Simulation summary

PBEsol on r²SCAN+rVV10 geometries predicts that substitutional P_Hf defect at the (010) 180° domain wall of Pca2_1 Hf0.5Zr0.5O2 (opposite sign of tetragonal distortion in the two domains, no polar-layer offset, local Pbca structure, cations layered along [001], defect of charge +1 at fractional coordinates (0, 0, 0) of the paraelectric parent, wall area 53 Å² per defect) (remark: not checked against measurements; the defect partly reverses its neighbours; uncorrected for its images' field, which can attract the wall) has a binding energy of the defect to the domain wall, positive for attraction of -0.036 eV and an absolute difference in defect energy between the two domains of 0.000 eV.
PBEsol on r²SCAN+rVV10 geometries predicts that substitutional La_Hf defect at the (010) 180° domain wall of Pca2_1 HfO2 (with the tetragonal pattern reversed and the polar layers in register, which is locally Pbca, at -2% biaxial strain across the polar axis, charge -1, defect at (0, 0, 0) of the non-polar parent's cell, one defect per 52 Å² of wall) (remark: not checked against measurements; uncorrected for its images' field, which can attract the wall) has a binding energy of the defect to the domain wall, positive for attraction of 0.062 eV and an absolute difference in defect energy between the two domains of 0.001 eV.
PBEsol on r²SCAN+rVV10 geometries gives a vacant N site at the (11-20)-oriented 180° domain wall in w-GaN (armchair IDB, q = +1, 114 Å² of boundary per defect) (remark: not checked against measurements; uncorrected for its images' field, which can attract the wall) a binding energy of the defect to the domain wall, positive for attraction of 0.282 eV and an absolute difference in defect energy between the two domains of 0.000 eV.
r²SCAN on r²SCAN+rVV10 geometries gives an O vacancy at the 180° domain wall on (010) in polar orthorhombic (Pca2₁) ZrO2 (tetragonal mode preserved across the wall, polar layers in registry, charge state 0, defect at (0.25, 0.25, 0.25) in the nonpolar parent cell, 4-fold coordinated O site, one defect per 54 Å² of wall) (remark: not checked against measurements) a binding energy of the defect to the domain wall, positive for attraction of -0.015 eV and an absolute difference in defect energy between the two domains of 0.002 eV.
r²SCAN on r²SCAN+rVV10 geometries predicts that Mg in place of Hf at the 180° domain wall on (100) in polar orthorhombic (Pca21) Hf0.5Zr0.5O2 (with the tetragonal pattern reversed and the polar layers in register, cations ordered in planes that alternate along c, charge -2, defect at (0, 0, 0) of the non-polar parent's cell, one defect per 51 Å² of wall) (remark: not checked against measurements; the wall slides freely from some places; uncorrected for its images' field, which can attract the wall) has a binding energy of the defect to the domain wall, positive for attraction of 0.257 eV.
LDA on r²SCAN+rVV10 geometries gives B in place of Ga at the 180° domain wall on (11-20) in wurtzite GaN (the armchair inversion boundary, charge 0, one defect per 114 Å² of wall) (remark: not checked against measurements) a binding energy of the defect to the domain wall, positive for attraction of 0.244 eV and an absolute difference in defect energy between the two domains of 0.000 eV.